At the CCSD(T)//PBE0-D3(BJ) level, the gas-phase reaction Hf(OMe)4 + HF → HfF(OMe)3 + MeOH (remark: not checked against measurements) shows a ΔrH(298 K) of -44.3 kJ/mol.
According to CCSD(T)//PBE0-D3(BJ), the gas-phase reaction TeH(OtBu) → Te + tBuOH (remark: not checked against measurements; spin-orbit coupling is treated only roughly) has a ΔrH(298 K) of 40.9 kJ/mol.
According to r²SCAN-D4//PBE0-D3(BJ), the gas-phase reaction AlCl2(NEtMe) → AlHCl2 + MeN=CHMe (remark: not checked against measurements) has a ΔrH(298 K) of 165.1 kJ/mol.
At the CCSD(T)//ωB97X-D3(BJ) level, the gas-phase silylation BCl3 + SiH2Cl2 → BCl2SiHCl2 + HCl (remark: not checked against measurements) shows a reaction enthalpy ΔH$_{r}$ (298 K) of 88.0 kJ/mol.
At the ωB97M(2)//PBE0-D3(BJ) level, the gas-phase reaction CH3NHCH2CH2N(CH3)CH3 → CH3N(CH2)CH3 + CH3NHCH2 (remark: not checked against measurements) shows a heat of reaction, ΔH, at 298 K of 303.8 kJ/mol.
According to PW6B95-D3(BJ)//ωB97X-D3(BJ) (ωB97X-V for some structures), the gas-phase silylation Ru(Me-amd)2(CO)2 + SiH4 → Ru(Me-amd)(SiH3)(CO)2 + HMe-amd (HMe-amd: N,N'-dimethylacetamidine, Me-amd: N,N'-dimethylacetamidinate) (remark: not checked against measurements) has a reaction enthalpy ΔH$_{r}$ (298 K) of 2.2 kJ/mol.
According to r²SCAN-D4//ωB97X-D3(BJ), the gas-phase ligand exchange NbI5 + SiH3N(CH3)2 → Nb(N(CH3)2)I4 + SiH3I (remark: not checked against measurements) has a reaction enthalpy ΔH$_{r}$ (298 K) of -42.8 kJ/mol.
At the CCSD(T)//PBE0-D3(BJ) level, the gas-phase reaction TaCl4(O2CH) → TaHCl4 + CO2 (remark: not checked against measurements) shows a ΔrH(298 K) of 125.6 kJ/mol.